Computed values

Task: estimate the LDA result for ordered Sr0.5Ca0.5F2 (space group P4/mmm).
Answer: energy of mixing from CaF2 and SrF2 in the Fm-3m structure 15.88 meV/atom